DFT results

α-cristobalite SiO2(101) with 4.9 F per nm², ligand transfer F* + BCl3 → Cl* + BFCl2, which hands Cl to a top Si atom (originally bonded to 3 O and 1 F), 1.63 nm² cell by transition-state theory on rev-vdW-DF2//r2SCAN+rVV10 (remark: r2SCAN+rVV10 missed its lab check on barriers) -> base-10 logarithm of the forward rate per unoccupied site in s⁻¹, from the gas at 1 Torr, 150 °C -13.1, base-10 logarithm of the forward rate per unoccupied site in s⁻¹, from the gas at 1 Torr, 250 °C -10.4, base-10 logarithm of the forward rate per unoccupied site in s⁻¹, from the gas at 1 Torr, 350 °C -8.5, log10 of the rate coefficient in s⁻¹ for crossing the activation barrier from the adsorbed state, 150 °C -5.0, log10 of the rate coefficient in s⁻¹ for crossing the activation barrier from the adsorbed state, 250 °C -1.9, log10 of the rate coefficient in s⁻¹ for crossing the activation barrier from the adsorbed state, 350 °C 0.2
anatase TiO2 in I41/amd, substitutional N on the O site (N_O), charge 0, spin 1/2, about C2v symmetry, nucleus: Ti with 5 O at 1.92 to 2.00 Å and 1 N at 1.98 Å, 1.98 Å from the atom with the most spin, mean of 2 alike by DD-PBE0 on HSE06 geometries (remark: this charge is never the stable one) -> isotropic hyperfine parameter a for ⁴⁷Ti 3.74 MHz, ⁴⁷Ti anisotropic hyperfine coupling b (A∥ = a + 2b) 0.20 MHz, quadrupole coupling constant eQV_zz/h for titanium-47 14.5 MHz, spin-up minus spin-down electron count in the atom's Voronoi cell -0.018 electrons
gas-phase reaction Ge2H6 + H2O → GeH2(GeH3)(OH) + H2 by r2SCAN-D4//PBE0-D3(BJ) (remark: not checked against measurements) -> enthalpy change of the reaction at 298 K -4.2 kJ/mol
non-crystalline InGaZnO4 formed by cooling at 270 kelvin per picosecond, Zn atom (bonded to 4 O; 3.72 Å from the defect) at an O vacancy (charge 0; the missing O was bonded to 1 In, 1 Ga and 2 Zn; nearest metals Ga at 1.5 Å, In at 1.9 Å, Zn at 2.2 Å, Zn at 2.5 Å and In at 3.5 Å) by HSE06 on r2SCAN geometries (remark: such values missed their lab check; a learned potential made the glass) -> ⁶⁷Zn NMR quadrupolar coupling parameter C_Q 25.1 MHz
zinc-blende ZnS in F-43m, Ge on Zn's site, in its lowest form at each charge by HSE06 hybrid DFT (remark: not checked against measurements) -> relaxation volume (charge state +1, electron reservoir at the VBM) 10.1 Å³, relaxation volume in charge state +1 with the Fermi level at the conduction band minimum 20.3 Å³, dE_f/dε_∥ ((001) biaxial strain, tension positive, charge state +1, EF = E_VBM) -39 meV/%, strain coefficient of the formation energy for uniaxial stress along [110], tension positive, charge state q = +1, EF = VBM -20 meV/%
N out-diffusion at the Rh(111) surface, N coverage 1.8 nm⁻², lowest-energy subsurface site (depth ≤ 2.15 Å) → lowest-energy adsorption site by RPBE on rescaled rev-vdW-DF2 geometries -> overall energy barrier without zero-point correction 0.05 eV
gaseous Co(allyl)(CO)2, name: (allyl)dicarbonylcobalt by binary-encounter-Bethe (BEB) theory on Hartree-Fock orbitals with an ωB97M-V threshold (remark: not checked against measurements; its ionization threshold is unsure; Hartree-Fock's electronic state may differ from DFT's) -> total electron ionization cross section at 50 eV 14.0 Å², total electron ionization cross section at 70 eV 15.5 Å², total electron ionization cross section at 100 eV 15.7 Å², total electron ionization cross section at 200 eV 13.4 Å², total electron ionization cross section at 500 eV 8.46 Å², total electron ionization cross section at 1000 eV 5.31 Å²
gaseous Pb(OH)4⁺, doublet, cation of: tetrahydroxolead by ωB97X-D3(BJ) -> zero-point vibrational energy 1.369 eV
an O vacancy in a stack of amorphous Al2O3 between W(110) electrodes with 6.2 more O per nm², 1.4 Å from the electrode's outer plane at interface 2, at a site bonded to 1 Al + 3 W, 8.8×10¹³ per cm² by r2SCAN meta-GGA (remark: one site in one model; not checked against measurements) -> defect formation energy at the electrode Fermi level, referenced to O2 molecules 4.24 eV, energy to transfer this site's O into an inner interstitial site of the electrode (negative if energetically favourable) 4.62 eV, ΔE_seg of O from this site to the nearer interface (negative = favourable) 0.14 eV
wurtzite AlN alloyed with Mg and Zr at 16.7% and 16.7% of the cation sites, respectively, (0001) film, -1% biaxial strain, one Al32Mg8Zr8N48 SQS by r2SCAN+rVV10 (remark: not checked against measurements) -> piezoelectrically stiffened longitudinal sound velocity along the c axis 8.91 km s⁻¹
Si(100)-(2×1) with the dangling bond of every dimer atom saturated by one F, surface Si atom (bonded to 3 Si, and to C of the adsorbate; 1.4 Å below the adsorbate-free surface's top heavy atom) beside reacted AlMe2Cl (split into CH3AlClF (with F from the slab, on F) and CH3 (on Si)), at a coverage of 0.85/nm² by PBEsol ΔSCF on r2SCAN+rVV10 geometries (remark: its lab check passed, but had no case like this; other products may be lower) -> EB(Si 2p3/2) (adsorbate-free surface E_vac = 0, calibrated to one experimental line) 105.75 eV, ΔEB(Si 2p3/2) relative to the substrate line 0.11 eV
hydroxylated hexagonal-phase La2O3 (0001) (OH coverage = 10.0 nm⁻²), reaction O-H* + Hf(NMe2)4 → O-Hf(NMe2)3* + HNMe2 (first ligand exchange), in-plane supercell area 1.20 nm² by r2SCAN+rVV10 (remark: this method missed its lab check on barriers) -> Ea from the adsorbed state 0.28 eV, TS energy vs. separated reactants -1.74 eV, barrier for the back reaction of the adsorbed products 0.34 eV, energetic span of the reaction path, desorption included (largest rise from any state to a later one) 0.60 eV
2H-WS2:V (P63/mmc, 12.5% W-site substitution, [V] = 2.3×10²¹ cm⁻³), neutral dopants periodically arranged in the layered bulk, cell fixed to the undoped r2SCAN+rVV10 one, spin-orbit interaction omitted by r2SCAN on r2SCAN+rVV10 geometries (remark: the same calculation in HSE06 missed its lab check) -> rigid-band optical effective mass of the undoped host along the c axis at the same hole density 1.12 m0, optical effective mass perpendicular to the c axis of the undoped host in the rigid-band approximation at the same hole concentration 0.761 m0
Si3N4/Si(001), Si atom (bonded to 1 H at 1.48 Å and 3 Si at 2.31 to 2.33 Å; bonded to the added H; 5.4 Å into the Si from the interface) at a Si vacancy with added 2 H (charge 0; 4.3 Å into the Si from the interface) in a stack by HSE06 ΔSCF (remark: atoms' shifts narrowly missed their lab check; one small model of the interface; the frozen core made Si's shifts 12% too large in test molecules) -> EB(Si 2p, with defect) − EB(Si 2p, same atom without defect) -0.13 eV
InP, substitutional I on the P site (I_P), q = +2, without phonon-carrier scattering by r2SCAN + T-matrix and Boltzmann transport (remark: this method missed its lab check on dopants that give free carriers; the defect's scattering is probably a little low) -> κ_lat(300 K) at a defect concentration of 1×10¹⁷ cm⁻³ 63.2 W/mK, phonon thermal conductivity at 300 K and a defect density of 1 × 10¹⁸ cm⁻³ 56.7 W/mK, phononic thermal conductivity at 300 K with 1 × 10¹⁹ defects per cubic centimetre 37.6 W/mK, κph (T = 300 K, N_def = 1 × 10²⁰ cm⁻³) 18.5 W/mK, κL at 300 K with 1 × 10²¹ defects/cm³ 8.01 W/mK
amorphous In-Ga-Zn oxide (In:Ga:Zn = 4:2:3), O atom (bonded to 3 In and 1 Zn; 2.91 Å from the defect) at interstitial H (charge +1; as a hydroxyl; nearest metals Zn at 2.3 Å, Zn at 2.6 Å, Zn at 2.7 Å, In at 2.8 Å and In at 2.8 Å) by r2SCAN meta-GGA (remark: not checked against measurements; a learned potential made the glass; without the cell's charged background, about 0.2 eV higher per unit of positive charge; with the core hole its sign may differ) -> ΔEB(O 1s, initial state) with respect to the pristine-film O average 0.54 eV, initial-state ΔBE(O 1s) vs. the same atom without the defect 0.16 eV
gas-phase reaction AlMe2Cl(py) → AlMe2Cl + pyridine, py: pyridine by a collision-limit estimate on r2SCAN-D4//PBE0-D3(BJ) (remark: not checked against measurements) -> log10 of an upper bound on the high-pressure rate constant in s⁻¹ at 200 °C 4.6, log10 of an upper bound on the high-pressure rate constant in s⁻¹ at 300 °C 7.0, log10 of an upper bound on the high-pressure rate constant in s⁻¹ at 400 °C 8.7
AlH(CH3)2Cl* dissociation to AlH(CH3)Cl* + CH3* on Al3Ti(110)-Al by rev-vdW-DF2 (remark: the saddle is mainly another motion than the bond's breaking) -> Al-C bond length in the transition state (breaking bond) 2.06 Å, transition-state imaginary-mode wavenumber with immobile slab atoms, sign dropped 56 1/cm, net Bader charge of the adsorbate at the transition state -1.31 e, ZPE difference between transition state and initial state -0.02 eV
one Ni atom on free-standing monolayer 1H-WSe2 with two neighbouring empty Se columns by r2SCAN+rVV10 (remark: this method missed its lab check) -> adsorption energy at the most stable site, relative to the isolated atom (positive = bound) 4.37 eV, ETS − E_free atom for penetration through the sheet -3.33 eV, energy at the most stable site relative to bulk Ni 0.48 eV, transition-state energy of through-layer migration, bulk nickel as reference 1.52 eV, lowest-energy-site energy with respect to an adatom on the pristine monolayer -1.78 eV, energy at the through-sheet saddle point with respect to an adatom on the defect-free sheet -0.74 eV
Hf(NMe2)4 adsorbed on bare cubic TaN(100), distorted, undissociated, 0.65 molecules/nm² by vdW-DF2 (remark: the same calculation in r2SCAN+rVV10 missed its lab check; the clean slab has a lower form in this method; may include a relaxation of the slab itself; the thin slab distorts; the surface is metastable, as it has a lower form) -> energy of adsorption, negative when adsorption is favorable -2.48 eV
dissociation of adsorbed HCOOH into adsorbed CHOH and O on F-precovered Mo(110) (10.7 F atoms per nm²), slab cell with a surface area of 1.12 nm² by RPBE//rev-vdW-DF2 (remark: the layer rearranges into a higher form than its reference, and a lower one may exist; the layer has a lower arrangement that the search missed; the barrier may be far too high, as the top wasn't joined to the reactant; no saddle, as the path falls straight to the products) -> E_max(proposed path) − E(adsorbed reactant) 0.43 eV, ΔE from the separately adsorbed products to the top of the proposed path 1.44 eV
AlSb, substitutional N on the Sb site (N_Sb) by HSE06 hybrid DFT (remark: a charge may not be stable) -> q_min (lowest stable charge state) -2 e
reaction acac* → CH3C(CH)O* + CH3CO* on Al/Co-terminated CoAl(110), acac: acetylacetonate by optB88-vdW//rev-vdW-DF2 (remark: not checked against measurements) -> energy of reaction with all species adsorbed separately -0.10 eV
W(N(CH3)2) adsorbed on Si-terminated tetragonal WSi2(112) by rev-vdW-DF2 (remark: this method missed its lab check) -> formation energy relative to W(s), CH4(g), NH3(g) and H2(g) 1.39 eV
TaSi2 in P6222, Cu migration by the interstitial mechanism by r2SCAN meta-GGA -> Bader charge of Cu in the lowest-energy configuration -1.75 e, local magnetic moment on Cu in the most stable configuration 0.0 μB, relaxation volume in the lowest-energy state 16.5 Å³, shortest Cu-Si distance in the lowest-energy state 2.11 Å, shortest Cu-Ta distance in the lowest-energy state 2.67 Å
scandium-doped HfO2 in the polar Pca2_1 phase, Sc on 12.5% of cation sites with compensating V_O on 3.12% of O sites, relaxed lattice parameters and positions (zero stress), one Hf28Sc4O62 SQS, no configurational averaging by HSE06 hybrid DFT (remark: not checked against measurements) -> unit-cell parameter a 5.219 Å, b-axis lattice parameter 5.044 Å, c-axis lattice constant 5.071 Å
Ru(0001)-p(2×2)-O (θ = 1/4, hcp sites), O atom (bonded to 3 Ru of the surface) of reacted N2O (split into N2 (on Ru) and O (on Ru)), at a coverage of 0.99/nm² by r2SCAN ΔSCF on r2SCAN+rVV10 geometries (remark: not checked against measurements; other products may be lower) -> O 1s binding energy shift relative to O bonded to N in gas-phase N2O (work function of the adsorbate-free surface added) -6.66 eV, initial-state contribution to the O 1s core-level shift relative to O bonded to N in gas-phase N2O, with the work function of the adsorbate-free surface added -0.96 eV, final-state contribution to the O 1s core-level shift relative to O bonded to N in gas-phase N2O, with the work function of the adsorbate-free surface added -5.70 eV
orthorhombic Pd2In in Pnma, r²SCAN geometry, b < a < c setting by r2SCAN+SOC -> ρλ along the a axis at constant λ 22.9 ×10⁻¹⁶ Ω m², resistivity–mean free path product for transport along b, constant-λ approximation 11.2 ×10⁻¹⁶ Ω m², c-axis ρ₀λ figure of merit in the constant-mean-free-path approximation 10.2 ×10⁻¹⁶ Ω m², resistivity times electron mean free path (same λ for all states, from the directional mean of the conductivity) 13.0 ×10⁻¹⁶ Ω m²
isolated slab with 12 metal-atom layers built from bulk ferroelectric Pca21 Hf0.5Zr0.5O2 in the (011) orientation, [001] polar axis, Hf and Zr on alternating atomic planes, adsorption of 3 H2O per face plus transfer of 1 H⁺ from the positive to the negative face in each 37 Å² cell by r2SCAN+rVV10 (remark: not checked against measurements; rough, as the bare film leaves this phase) -> reaction energy ΔE_rxn for H2O uptake (per cell, bare-film reference, negative if downhill) -8.903 eV
chain-C6 adsorbed on Co/Si-terminated CoSi(100), chain-C6: a chain of bare carbon atoms by r2SCAN+rVV10//rev-vdW-DF2 (remark: the same calculation in rev-vdW-DF2 missed its lab check; the slab's lower magnetic state isn't used) -> E_form using CH4 gas and H2 gas as references 12.55 eV
OSiO/t-MoSi2(112) (Si-terminated) by optB88-vdW//rev-vdW-DF2 (remark: the same calculation in rev-vdW-DF2 missed its lab check; the surface itself rearranges) -> E_f [H2O(g)/SiH4(g)/H2(g) reference] -2.75 eV
the reaction C2* → 2 C* on Si/Ti-terminated C54-TiSi2(131) (axes a < b < c) by harmonic transition-state theory on optB88-vdW//rev-vdW-DF2 (remark: the same calculation in rev-vdW-DF2 missed its lab check on barriers; the saddle has no imaginary mode on a rigid slab; the surface itself rearranges; a much lower path may exist) -> log10 kf(200 °C) in s⁻¹ -2.4, log10 kf(300 °C) in s⁻¹ 0.3, log10 kf(400 °C) in s⁻¹ 2.2